At the HSE06 level, a Ga monovacancy paired with W substituting for In in monoclinic InGaZnO4 [P2/m] (Ga and Zn ordered in rows, charge +2, spin 1, on the In site with 6 O at a mean 2.19 Å, about C1 symmetry, nucleus: Zn with 4 O at 1.92 to 2.00 Å, 4.09 Å from the atom with the most spin) (remark: the isotropic part lacks core polarization) shows an isotropic part of the zinc-67 hyperfine coupling of -13.7 MHz and a Zn-67 anisotropic HFCC A_dip (A∥ = A_iso + 2A_dip) of 1.66 MHz. At the HSE06 ΔSCF on r2SCAN geometries level, an O atom (of a hydroxyl; neighbours Zn at 2.12 Å (which has 5 O), Zn at 2.14 Å (4 O), In at 2.25 Å (5 O); H at 0.972 Å; 0.97 Å from the defect) at an O vacancy holding two H (charge +2; as one H on metal and a hydroxyl; the missing O was bonded to 1 In and 3 Zn; nearest metals Zn at 2.0 Å, Zn at 2.3 Å, Zn at 2.4 Å, In at 2.4 Å and Zn at 3.2 Å) in amorphous In-Zn oxide (In:Zn = 1:3) (remark: a learned potential made the glass; without the cell's charged background, about 0.2 eV higher per unit of positive charge) shows a XPS chemical shift ΔE_b of the O 1s level relative to its mean in the defect-free film of 1.60 eV. According to PBEsol on r2SCAN geometries, substitutional Nb on the W site in amorphous WN (site average) (remark: not checked against measurements; a learned potential made the glass) has an E_sub (vs. bulk Nb and bulk W) of -1.50 eV. According to a mean-field microkinetic model on optB88-vdW//rev-vdW-DF2 (worse than guessing on published processes), thermal AB-cycle ALD of Mo3Si (A = Mo(PF3)6, B = SiH4) on Si-terminated Mo3Si(110) (doses: 10 Pa for 2 s then 100 Pa for 10 s, with 5 s purges) (remark: this model missed its lab check; no growth of Mo3Si; that may be false, as this functional puts deposition too far uphill) has a net Mo loading per cycle at T = 100 °C of 0.00 atoms/nm², a net Si loading per cycle at T = 100 °C of 0.00 atoms/nm², a net Mo loading per cycle at T = 200 °C of 0.00 atoms/nm², a net Si loading per cycle at T = 200 °C of 0.00 atoms/nm², a net Mo loading per cycle at T = 300 °C of 0.00 atoms/nm² and a net Si loading per cycle at T = 300 °C of 0.00 atoms/nm². At the GGA-PBEsol level, polar orthorhombic (Pca21) Hf0.5Zr0.5O2 with Ca on 6.25% of the cation sites and compensating vacancies on 3.12% of the O sites (stress-free, one quasi-random Hf15Zr15Ca2O62 cell) (remark: not checked against measurements) shows an average ion-clamped dielectric constant ε_∞ of 5.17. At the RPBE//r2SCAN+rVV10 level, the reaction 1/2 Cl2(g) → Cl(surface) on clean W(110) surface after uptake of 7.1 Cl atoms/nm² (surface area of 0.85 nm² per cell) (remark: r2SCAN+rVV10 missed its lab check) shows a mean energy change of the reaction on going from zero to this coverage of -2.18 eV and an average ΔE of reaction over the coverage range from 4.7 per nm² to the present coverage of -1.89 eV. According to harmonic transition-state theory on rev-vdW-DF2, the surface reaction SiH2Cl2* → SiH2Cl* + Cl* on the Si-terminated PtSi(011) surface (axes b < a < c) (remark: this method missed its lab check on barriers) has a log10 of the forward rate constant in s⁻¹ at 200 °C of 7.9, a log10 of the forward rate constant in s⁻¹ at 300 °C of 8.7, a log10 of the forward rate constant in s⁻¹ at 400 °C of 9.2, a log10 of the reverse rate constant in s⁻¹ at 300 °C, per site at unit coverages of -2.6 and a base-10 logarithm of the reactive sticking coefficient at 300 °C of -4.2. According to HISS, interstitial O in amorphous In-Zn oxide (In:Zn = 5:1) (Fermi level at the conduction band minimum, against ½O2) (remark: a learned potential made the glass; not checked against measurements, and a related check on crystals missed) has a SD of E_form over sites (charge state 0) of 0.25 eV and a SD of E_form over sites (charge state -2) of 0.30 eV.